Calculated properties

crystal  symmetry  method  calculated lowest direct bandgap [eV]  calculated band gap in the presence of spin-orbit coupling [eV]
(NO2)AsF6 (nitryl hexafluoroarsenate)  C2/m  HSE06 hybrid DFT  6.01  5.97